First-principles data

compound, method, work of separation per unit area [J m⁻²]
P-43m Cu3TaSe4(110) on P-421m AgYTe2(100), r2SCAN+rVV10, 0.41